Calculated properties

intermetallic Ag$_2$PdCd (P4/mmm) / SevenNet-l3i5 (machine-learned potential) (remark: doubtful: the cell and its end members may not have kept one structure) / energy of mixing ΔE$_{mix}$ (reference states: Ag$_3$Cd and Pd$_3$Cd, both in space group Pm-3m) -61.16 meV/atom
intermetallic Ag$_3$Pd$_3$Cd$_2$ (Fmmm) / DFT-HSE06 (remark: doubtful: it includes the strain energy of another functional's geometry) / energy of mixing ΔE$_{mix}$ (reference states: Ag$_3$Cd and Pd$_3$Cd, both in space group Pm-3m) -110.6 meV/atom